{"compound": "cubic TaW7", "space_group": "Pm-3, #200", "system": "Ta-site Hf (Hf(Ta)), on 1 of 8 sublattice sites", "method": "optB88-vdW", "remark": "doubtful: it includes the strain energy of another functional's geometry", "substitution energy [eV]": 0.58}
{"compound": "tetragonal Sc4TiIn5", "space_group": "P4/mmm, #123", "system": "(110) slab, 4.4 Å thick film", "method": "DFT (PBEsol)", "magnetic moment [μB/atom]": 0.12}